Computed values

crystal & system & theory & remark & result \\
\hline
two-atom system of uncharged B and Ta in free space & lowest electronic state found, spin-unrestricted & scalar-relativistic LDA & unlike r2SCAN's & N↑ − N↓ at 1.4 Å separation 0.00; N↑ − N↓ at 1.8 Å separation 2 \\
two-atom system of uncharged S and Kr in free space & lowest electronic state found, spin-unrestricted & scalar-relativistic r2SCAN & - & N↑ − N↓ at 0.2 Å separation 2; N↑ − N↓ at 0.25 Å separation 2; N↑ − N↓ at 0.3 Å separation 2; N↑ − N↓ at 0.35 Å separation 2; N↑ − N↓ at 0.4 Å separation 2; N↑ − N↓ at 0.45 Å separation 2 \\